First-principles data

With r²SCAN, we obtain for cubic calcium titanium nitride CaTi7N8 (Fm-3m) a B0 of 267 GPa.
Calculations on rhombohedral Ba32OTe31 (R3m) with r2SCAN+rVV10 yield a B0 of 31 GPa.